First-principles data

a-HfO₂ with an OH site density of 6.7 sites/nm², inhibitor layer of butanethiol (bound by BuSH + OH* → C4H9S* + H2O), 1.19 nm² surface unit cell, packing density 0.8 molecules/nm² | r²SCAN+rVV10 (remark: one patch of a glass that a learned potential made) | energy of the highest occupied electronic state of the slab with respect to the vacuum level -5.55 eV | slab CBM position on the absolute (vacuum) energy scale -1.68 eV
an adlayer of atomic C on Co/Si-terminated CoSi(100), 1.17 nm² cell | rev-vdW-DF2 (remark: not checked against measurements; the surface itself rearranges; may be far too high, as forms that rebuild the surface were set aside) | E_form per adsorbate (mean, 10.2 nm⁻², reference states CH₄(g), H₂(g)) 2.64 eV
wz-AlN with a cation-site Er concentration of 25%, no applied stress, one SQS realization with cell contents Al₃₆Er₁₂N₄₈ | DFT-r2SCAN (remark: the same calculation in r2SCAN+rVV10 missed its lab check) | electromechanical coupling coefficient k_t² 11.1 %
adsorbate-free Ru(0001), C atom (bonded to 3 C, and to Ru of the surface) of intact adsorbed benzaldehyde, coverage 0.99 × 10¹⁴ cm⁻² | PBEsol ΔSCF on r²SCAN+rVV10 geometries (remark: its lab check passed, but had no case like this) | C 1s binding energy (referenced to the Fermi level, calibrated to one measured line) 284.87 eV
InGaZnO₄ (amorphous), Zn atom (bonded to 4 O at 1.92 to 2.13 Å), quenched structure 8, no defects | DFT-r2SCAN (remark: such values missed their lab check; a learned potential made the glass) | ⁶⁷Zn quadrupole coupling constant (C_Q) 30.4 MHz | electric field gradient asymmetry parameter 0.54
(001)-oriented SrRuO₃/P4mm-PbTiO₃/SrRuO₃ heterostructure with SrO-terminated electrodes under short-circuit boundary conditions, 9 cation planes thick, ending in TiO2, cubic perovskite SrRuO3 strained to fit the film, abrupt single-domain model, polarity named as it started, planes counted from the interface that the polarization points away from | r²SCAN+rVV10 (remark: not checked against measurements; the film lost most of its polarization as it relaxed) | out-of-plane polar displacement of cations relative to anions in cation layer 7 0.01 angstrom | out-of-plane polar displacement of cations relative to anions in cation layer 8 0.00 angstrom | out-of-plane polar displacement of cations relative to anions in cation layer 9 -0.02 angstrom
a-SiOCN (11 at.% H, Si₄₀O₄₀N₁₈C₁₀H₁₄ supercell), one Xe atom, at the limiting constriction of one cell, ringed by 9 Si, 2 C, 4 N and 3 O atoms, centre 1.67 Å from the nearest atom of the unperturbed matrix, nearest contact Xe–H at 2.48 Å | r²SCAN+rVV10 (remark: the glass is a bond-switching model) | jump distance 8.6 angstrom | maximum net displacement of a glass atom in the jump over the barrier 0.5 angstrom | migration energy Em for that individual jump from its shallower side, computed with coarser settings 2.12 eV | energy barrier for that single jump from its lower-energy side at coarser settings 3.02 eV
diffusion of the Si self-interstitial along the coincidence interface of tetragonal WSi2(110) with Ti-terminated TiN(111), matched at 4:9 surface cells, rotated by 0.2°, TiN strained by 1.2% and 0.4% | RPBE (remark: the same calculation in r2SCAN missed its lab check; an idealized interface) | segregation energy relative to the same defect in bulk WSi₂ (negative = favourable) -2.89 eV
the aqueous conversion of [Ti(C6H6NO6)(OH)(H2O)] (distorted octahedral, singlet, ligand bound by 1 amine N and 3 carboxyl O) to [Ti(C6H7NO6)(OH)2] (octahedral, singlet, ligand bound by 1 amine N and 3 carboxyl O, protonated at carboxyl O), balanced by liquid water; ligand, in any protonation state: nitrilotriacetate | LC-ωPBE-D3(BJ)/SMD//B3LYP-D4 with no outer waters (remark: not checked against measurements) | Gibbs energy change under standard-state conditions at 25 °C 8.8 kJ/mol
rs-GaN with 16.7 cation% Zn and 16.7 cation% Si, no applied stress, one SQS realization with cell contents Ga₃₂Zn₈Si₈N₄₈ | r²SCAN+rVV10 | effective coordination number of N 5.4 | average length of bonds to N 2.057 angstrom
otherwise adsorbate-free In₀.₅Ga₀.₅As(110) surface, reaction CH3* + H* → CH4(g) (recombinative desorption) at two bonded surface atoms (Ga-CH3 and As-H), periodic surface cell, 1.46 nm² | r²SCAN+rVV10 (remark: one random arrangement of the alloy) | ΔZPE‡ -0.07 eV | change in zero-point energy on reaction to the separated products 0.04 eV
tetragonal barium metatitanate, arsenic at the barium position | DFT-HSE06 (remark: the perfect host is probably unstable at 0 K; the carriers may be the host's own; a charge may not be stable; the host's gap is unsure) | E(3+/2+) - E_VBM 0.32 eV | E_CBM - E(3+/2+) 3.05 eV
(001) facet of SnF₄, ligand transfer F* + SiCl4 → Cl* + SiFCl3, which hands Cl to a top Sn atom (originally bonded to 6 F), 1.65 nm^2 surface supercell | r²SCAN+rVV10 | Bader charge of the reacting Sn atom at the transition state 2.78 e | Bader charge of the reacting F atom at the transition state -0.80 e | Bader charge of the reacting Si atom at the transition state 3.03 e | Bader charge of the reacting Cl atom at the transition state -0.59 e
gaseous Mo(vinyl)F5, name: pentafluoro(vinyl)molybdenum | ωB97X-D3(BJ) | Mo(center)–C(ligand) distance 2.098 angstrom | shortest Mo–F bond length (central atom to ligand) 1.835 angstrom | longest center-to-ligand Mo–F distance 1.841 angstrom | minimum bond angle θ(C–Mo–F) 78 deg | largest carbon–molybdenum–fluorine bond angle 130 deg | minimum bond angle θ(F–Mo–F) 80 deg
Si(111) with one F on each top Si atom, etch step (*Si)3Si• + SF6(g) → (*Si)3SiF + SF5(g) (the dangling bond taking F from SF6), 1.15 nm^2 surface supercell | HSE06-D3(BJ)//r²SCAN+rVV10 (remark: not checked against measurements) | energy of adsorption before the reaction step (negative if bound) -0.19 eV | E_rxn, isolated reactants to isolated products -1.23 eV | reaction energy from the separated reactants to the adsorbed products, before desorption -1.39 eV | E_des of the gaseous product 0.16 eV
gas-phase ion-pair formation e⁻ + AlHMe2 → AlMe2⁺ + H⁻ + e⁻ | B2GP-PLYP-D3(BJ)//ωB97X-D3(BJ) (remark: not checked against measurements) | thermodynamic threshold energy at 0 K 9.13 eV
heterostructure of monolayer HfSe₂ on polar monolayer CuInP₂Se₆, √3×√3 on 1×1 cells, rotated by 30°, the polar layer strained to fit, as the polar layer's dipole switches from away from HfSe2 to toward it | r²SCAN+rVV10 (remark: not checked against measurements) | (E_final − E_initial)/A -0.94 meV/Å² | change in the vacuum electrostatic potential offset V_top − V_bottom 0.710 V | ΔVBO (HfSe₂ VBM − polar-layer VBM) -0.336 eV | ΔCBO (HfSe₂ CBM − polar-layer CBM) -0.358 eV | relative electrostatic potential shift ΔV_avg (HfSe₂ atomic-site average minus polar-layer atomic-site average) 0.343 V
hexagonal aluminium nitride (space group P6₃mc, no. 186), wurtzite phase, under uniaxial compressive stress in the [21̄1̄0] direction | DFT-r2SCAN (remark: past the first instability in r2SCAN) | strain perpendicular to both the compression axis and [0001] at 28% axial shortening 5.7 % | strain perpendicular to both the compression axis and [0001] at 29% axial shortening 6.0 % | strain perpendicular to both the compression axis and [0001] at 29.5% axial shortening 6.2 % | strain perpendicular to both the compression axis and [0001] at 30% axial shortening 6.7 %
Ti(OMe)4 adsorbed on α-cristobalite SiO2(101) with 4.9 single silanols per nm², coverage 0.61 × 10¹⁴ cm⁻², molecular state | r²SCAN+rVV10 | shortest O-H···O hydrogen bond length, from surface H to acceptor O 1.76 angstrom | largest Ti-O bond length change upon adsorption 0.059 angstrom | largest C-O bond length change upon adsorption 0.035 angstrom
conversion of [Ge(C₆H₄O₂)(OH)₂(H₂O)] to [Ge(C₆H₄O₂)₂(H₂O)₂] in water with uptake of C₆H₆O₂ and release of H₂O, ligand, in any protonation state: catecholate | ωB97M-V/SMD//B3LYP-D4 with 12 explicit outer waters (remark: not checked against measurements, and ωB97M-V/SMD's mean absolute error on binding constants is 1.8 log units) | logarithm of the equilibrium constant (log_10 K) at 25 °C 6.2 | standard Gibbs free energy of reaction at 25 °C -35.3 kJ/mol
single gas-phase pair of neutral Be and Zr atoms, for the lowest state found, signed by the polarity of the zirconium end | scalar-relativistic r²SCAN | dipole moment at a separation of 1.4 Å 3.83 D | dipole moment at a separation of 1.5 Å 3.51 D | dipole moment at a separation of 1.6 Å 3.40 D | dipole moment at a separation of 1.8 Å 4.04 D | dipole moment at a separation of 2 Å 3.26 D | dipole moment at a separation of 2.2 Å 2.17 D
Cs adatom on a freestanding 2H-WS₂ monolayer | rev-vdW-DF2 (remark: a shallow level, mostly set by the cell's size; depends on the cell's size; such values missed their lab check) | E(+/0) - E_VBM 1.51 eV | E_CBM - E(+/0) 0.36 eV | (+1/0) transition level referenced to vacuum -4.42 eV
wurtzite beryllium monoxide, complex of a vacant oxygen site and a hydrogen interstitial, minimum-energy configuration at every charge state | DD-r²SCAN (remark: not checked against measurements) | relaxation volume in charge state -3 with the Fermi level at the valence band maximum 15.6 Å3 | V_rel (q = -3, EF = CBM) -8.8 Å3 | rate of change of the formation energy with equibiaxial tensile strain in (001), charge -3, Fermi level at the top of the valence band -382 meV/% | minimum ∂E_form/∂ε over orientations, uniaxial tension along [100] with lateral relaxation, charge state -3, Fermi level at Ev -194 meV/% | formation energy change per unit tensile strain under [100] uniaxial stress, highest value over orientations, q = -3, EF at the valence band maximum -76 meV/%
gas-phase dissociation Ru(MeCp)H → RuH + MeCp | r²SCAN-D4//ωB97X-D3(BJ) (remark: not checked against measurements) | bond cleavage energy at 0 K 3.65 eV